compound & symmetry & case & theory & energy relative to the unstrained cell [meV/atom] & mean in-plane stress, positive in tension [GPa] \\
\hline
nitratine (NaNO3) & R-3c & +0.75% biaxial strain in the (11-20) plane & PET-OMAD-S (machine-learned potential) & 0.204 & 0.349 \\